Calculated properties

## β-Si3N4(0001) surface with 6.0 NH2/nm² and 6.0 NH/nm², reaction N-Zr(NEtMe)3* + NH3 + NH3 → N-Zr(NH2)(NEtMe)2* + HNEtMe + NH3 (co-reactant's ligand exchange; following N-H* + Zr(NEtMe)4 → N-Zr(NEtMe)3* + HNEtMe; the grafted Zr is bonded to one NH and one NH2 of the surface), 1.50 nm² cell
r2SCAN+rVV10 results
H-N distance at the transition state (a bond that the reaction forms, shorter of two): 1.17 Å
H-N distance at the transition state (a bond that the reaction forms, longer of two): 1.42 Å
Zr-N distance at the transition state (a bond that the reaction forms): 2.39 Å
N-H distance at the transition state (a bond that the reaction breaks, shorter of two): 1.20 Å
N-H distance at the transition state (a bond that the reaction breaks, longer of two): 1.48 Å
Zr-N distance at the transition state (a bond that the reaction breaks): 2.29 Å

## OH-covered bixbyite In2O3(111), bridging OH site density 3.4 per nm², reaction O-H* + Zr(NMe2)4 → O-Zr(NMe2)3* + HNMe2 (first ligand exchange), 1.78 nm² cell
r2SCAN+rVV10 results
H-N distance at the transition state (a bond that the reaction forms): 1.41 Å
Zr-O distance at the transition state (a bond that the reaction forms): 2.19 Å
O-H distance at the transition state (a bond that the reaction breaks): 1.11 Å
Zr-N distance at the transition state (a bond that the reaction breaks): 2.23 Å
lower bound on the transition state's imaginary frequency: 112 cm-1